Computed values

Compound & System & Functional & Remark & 0 K thermochemical limit for the reaction [eV] \\
\hline
the gas-phase dissociative electron attachment e⁻ + SiCl3(NSi2H6) → SiCl3⁻ + NSi2H6 & - & CCSD(T)//ωB97X-D3(BJ) & not checked against measurements & 2.15 \\
gas-phase dissociative ionization e⁻ + ZnMe(CF3) → ZnMe⁺ + CF3 + 2 e⁻ & - & ωB97M-V//ωB97X-D3(BJ) & not checked against measurements & 10.54 \\
the gas-phase ion-pair formation e⁻ + Mo(CO)3(PH3) → Mo(CO)2(PH3)⁻ + CO⁺ + e⁻ & - & B2GP-PLYP-D3(BJ)//ωB97X-D3(BJ) & not checked against measurements & 15.00 \\
electron ionization of gaseous CaCl with loss of a neutral chlorine atom to leave Ca⁺ + 2e⁻ & - & CCSD(T)//ωB97X-D3(BJ) & not checked against measurements & 10.20 \\
ion-pair production in the gas phase (e + IrCl3(NH2) → IrCl2(NH2)⁺ + Cl⁻ + e) & - & B2GP-PLYP-D3(BJ)//ωB97X-D3(BJ) & not checked against measurements; spin-contaminated & 7.21 \\
gas-phase dissociative ionization e⁻ + Ir(MeCp)(chd) → Ir(chd)⁺ + MeCp + 2 e⁻ & chd: 1,3-cyclohexadiene & r2SCAN-D4//ωB97X-D3(BJ) & not checked against measurements & 11.35 \\
dissociative electron attachment to gas-phase Ga(OH) giving Ga⁻ + OH & - & CCSD(T)//ωB97X-D3(BJ) & not checked against measurements; an atom's spin-orbit lowering may be too small & 4.46 \\
gas-phase dissociative ionization e⁻ + HfCp(NMe2)3 → Hf(NMe2)3 + Cp⁺ + 2 e⁻ & - & r2SCAN-D4//ωB97X-D3(BJ) & not checked against measurements & 12.32 \\